First-principles data

Task: estimate the PBEsol at r²SCAN's lattice result for a native O interstitial next to Hf substituting for Si in quartz (silica) [P3221] (C1 geometry, q = -2).
Answer: bond length r(O–Si) in the defect centre 1.697 Å